Sr5SSe4 (I4/mmm)
functional: PET-OMat-S (machine-learned potential)
remark: without LO-TO splitting
highest Γ-point phonon frequency: 224 cm^-1

OsBaF6 (R-3m)
functional: HSE06
calculated VBM–CBM gap: 2.18 eV

SrCu (Pnma), neutral Cu vacancy (site 1 of 2), 32-atom cell
functional: r²SCAN+SOC
mean density of states in a window of roughly ±0.4 eV centred on EF: 0.554 states/eV per atom

SnPb4Se5 (C2/m)
functional: N12
calculated lowest direct band-gap energy E_dir: 0.221 eV

tetragonal strontium hafnium oxide, Sc-for-Sr substitution, 1/6 substitution
functional: WC
total spin moment per cell: 0.939 Bohr magnetons
maximum local spin moment: 0.733 Bohr magnetons

V7Ge (I4/mmm), neutral Ge-site vacancy, cell size N_atoms = 32
functional: PBEsol
mean density of states in a window of roughly ±0.4 eV centred on EF: 1.320 states/eV per atom

Fe3Co4 (R-3m), Ni substituting for Co (site 2 of 2), 1 in 16
functional: r2SCAN
a: 4.001 angstrom
cell parameter along the c axis: 17.17 angstrom
average distance from the impurity site to the 14 nearest atoms: 2.614 angstrom
change in cell volume per atom: 0.025 %

Pd6CuIn5 (C2/m), neutral In vacancy (site 2 of 3), 24-atom cell, from the pure elements
functional: r2SCAN
remark: doubtful
formation energy: 1.66 eV

stibnite antimony(III) sulfide (Pnma), vanadium-for-Sb substitution (3-fold site), with 6.25% vanadium
functional: SCAN+rVV10
total spin moment per cell: 2 Bohr magnetons
maximum local spin moment: 1.906 Bohr magnetons

Pd8Au3 (C2/m)
functional: HSE06
calculated VBM–CBM gap: 0.00 eV

Cs2Rh2SeS3 (Cm)
functional: r²SCAN+SOC
remark: doubtful: it includes the strain energy of another functional's geometry
heat of formation: -0.87 eV/atom

AlNi5 (Cmmm), Ga-for-Al substitution, 1/6 substitution
functional: r2SCAN
mean density of states in a window of roughly ±0.4 eV centred on EF: 0.863 states/eV per atom
spin polarisation of the electronic states near the Fermi level: -53.08 %
total spin moment per cell: 12.86 Bohr magnetons
maximum local spin moment: 0.503 Bohr magnetons

In2AgAu9 (P4/mmm)
functional: HSE06
mean density of states in a window of roughly ±0.4 eV centred on EF: 0.259 states/eV per atom

MgSc2SnO6 (P-3m1)
functional: HSE06
heat of formation: -2.68 eV/atom

InCu4Pd (F-43m), neutral H interstitial, cell size N_atoms = 24
functional: HSE06
mean density of states in a window of roughly ±0.4 eV centred on EF: 0.245 states/eV per atom

CoSe2 (cobalt diselenide) (C2/m)
functional: PBEsol
heat of formation: -0.40 eV/atom
experiment: CoSe2 (phase not stated): formation enthalpy -118.4 kJ/mol (298.15 K, direct synthesis calorimetry)

Pt5SSe4Te5 (P3m1), neutral Se-site vacancy (site 2 of 4), cell size N_atoms = 45
functional: r2SCAN
mean density of states in a window of roughly ±0.4 eV centred on EF: 0.321 states/eV per atom

CoIr4Ru4 (I4/mmm)
functional: PET-OMat-S (machine-learned potential)
atomic volume: 13.8 A^3/atom

AgRbH2Br4 (I222)
functional: HSE06
calculated max. energy gap near EF: 4.321 eV
calculated E_gap (HOMO-LUMO): 4.321 eV

CuRu4Ta3 (Pmmm), neutral Ta-site vacancy (14-fold site), pure-element reservoirs, 32-atom supercell
functional: PET-OMAD-S (machine-learned potential)
formation energy: 2.35 eV

Ti5Ge (Cmmm), (010) surface, 6.4 Å film
functional: HSE06
remark: doubtful: it includes the strain energy of another functional's geometry
specific surface energy: 2.26 J m⁻²

PaCs2F7 (C2/c), (001) face, 7.0 Å thick
functional: HSE06
electron affinity χ: 2.35 eV

ThSrK2S4 (P2/m), neutral K-site vacancy (site 2 of 2), pure-element reservoirs, 48-atom supercell
functional: r2SCAN
formation energy: 4.27 eV

Pt5Y4Ca (P4/mmm), (101) face, 6.8 Å thick
functional: PBEsol
specific surface energy: 1.55 J m⁻²